Within HSE06 hybrid DFT, CoPt2Cu3 (Cmcm) (remark: doubtful) is found to have a mixing enthalpy with respect to P63/mmc CoCu and P63/mmc PtCu of -39.47 meV atom⁻¹.